First-principles data

Task: estimate the DD-PBE0 on HSE06 geometries result for a C interstitial (C<sub>i</sub>) in 3C-silicon carbide (F-43m) (3C polytype, charge 0, spin 1, about D2d symmetry, nucleus: C with 4 Si at 1.85 to 1.90 Å, 2.75 Å from the atom with the most spin, mean of 8 alike).
Answer: isotropic ¹³C hyperfine coupling constant 11.4 MHz, anisotropic ¹³C HFC A<sub>aniso</sub> (A∥ = A<sub>iso</sub> + 2A_aniso) 1.66 MHz and spin density integrated over the atom's Voronoi cell 0.031 electrons

Q: What does r2SCAN on HSE06 geometries give for a C interstitial (C<sub>i</sub>) in cubic diamond (carbon) (charge -1, spin 1/2, about C2v symmetry, nucleus: C with 3 C at 1.30 to 1.41 Å, part of the defect and with the most spin) (remark: in a test radical the isotropic part was over 25% off the all-electron value)?
A: The isotropic ¹³C hyperfine coupling constant is 132 MHz and the anisotropic ¹³C HFC A<sub>aniso</sub> (A∥ = A<sub>iso</sub> + 2A_aniso) is 80.7 MHz.

Q: What does DD-PBE0 on HSE06 geometries give for substitutional In neighboring the C interstitial (In<sub>Si</sub>–C<sub>i</sub>) in silicon (charge 0, spin 1/2, about Cs symmetry, nucleus: C with 3 Si at 1.80 to 1.83 Å, part of the defect and with the most spin) (remark: sensitive to the k-mesh; rough, as it's sensitive to the k-mesh)?
A: The isotropic ¹³C hyperfine coupling constant is 40.8 MHz and the anisotropic ¹³C HFC A<sub>aniso</sub> (A∥ = A<sub>iso</sub> + 2A_aniso) is 41.6 MHz.

Q: What does HSE give for C on the Si site neighboring a vacancy on the O sublattice (C<sub>Si</sub>–V<sub>O</sub>) in α-quartz silicon dioxide (charge +1, spin 1/2, about C1 symmetry, nucleus: C with 3 O at 1.27 to 1.28 Å, part of the defect, 3.67 Å from the atom with the most spin) (remark: this charge is never the stable one)?
A: The isotropic ¹³C hyperfine coupling constant is -0.58 MHz, the anisotropic ¹³C HFC A<sub>aniso</sub> (A∥ = A<sub>iso</sub> + 2A_aniso) is 0.66 MHz, the spin density integrated over the atom's Voronoi cell is 0.022 electrons and the integrated p spin density inside the atomic PAW sphere is -0.001 electrons.

Q: What does HSE give for C on the O site neighboring N on the O site (C<sub>O</sub>–N<sub>O</sub>) in β-gallium(III) oxide (C2/m) (charge 0, spin 1/2, on the O site with 3 Ga at a mean 1.87 Å and the O site with 3 Ga at a mean 1.87 Å, about Cs symmetry, nucleus: C with 1 N at 1.43 Å and 3 Ga at 2.01 to 2.06 Å, part of the defect and with the most spin) (remark: this charge is never the stable one)?
A: The isotropic ¹³C hyperfine coupling constant is 40.3 MHz, the anisotropic ¹³C HFC A<sub>aniso</sub> (A∥ = A<sub>iso</sub> + 2A_aniso) is 48.7 MHz, the spin density integrated over the atom's Voronoi cell is 0.498 electrons, the s-orbital spin population in the atom's PAW sphere is 0.015 electrons and the integrated p spin density inside the atomic PAW sphere is 0.262 electrons.

Q: What does PBEsol on HSE06 geometries give for C on N's site next to a vacancy of N in β-Si3N4 (P63/m) (charge -1, spin 1/2, on the N site with 3 Si at a mean 1.73 Å and the N site with 3 Si at a mean 1.74 Å, about Cs symmetry, nucleus: C with 3 Si at 1.78 Å, part of the defect, 2.87 Å from the atom with the most spin)?
A: The isotropic ¹³C hyperfine coupling constant is -1.67 MHz, the anisotropic ¹³C HFC A<sub>aniso</sub> (A∥ = A<sub>iso</sub> + 2A_aniso) is 0.73 MHz and the spin density integrated over the atom's Voronoi cell is 0.008 electrons.